Q: What does r2SCAN give for CdPO3 (P-31m)?
A: The electron effective mass m* is 0.43 m₀.

Q: What does r2SCAN give for Cr1 Ge1 S4 Tl1 (Pm)?
A: The electron effective mass m* is 0.87 m₀.

Task: estimate the r2SCAN result for Al2 Ge2 O7 (C2/m).
Answer: electron effective mass m* 0.43 m₀

Task: estimate the r2SCAN result for Ca1 Cd1 O6 Sn2 (R3).
Answer: electron effective mass m* 0.29 m₀

Q: What does r2SCAN give for wurtzite-stannite Cu₂CdSiS₄?
A: The electron effective mass m* is 0.24 m₀.

Task: estimate the r2SCAN result for Li6 Mo1 N4 (P4₂/nmc).
Answer: electron effective mass m* 2.07 m₀

Q: What does r2SCAN give for B1 Cu1 O2 (I4̄2d)?
A: The electron effective mass m* is 0.55 m₀.

Task: estimate the r2SCAN result for Si2O3 (R-3c).
Answer: electron effective mass m* 1.37 m₀

Q: What does r2SCAN+U+rVV10 give for manganese(II) bromide (P3̄m1)?
A: The electron effective mass m* is 1.56 m₀.

Task: estimate the r2SCAN+D4 result for HfAsI (P3m1).
Answer: electron effective mass m* 1.07 m₀

Task: estimate the r2SCAN result for Li2Sn2O5 (C2/m).
Answer: electron effective mass m* 0.41 m₀

Q: What does r2SCAN give for Ba1 O6 Pb1 Sn2 (Imm2)?
A: The electron effective mass m* is 0.27 m₀.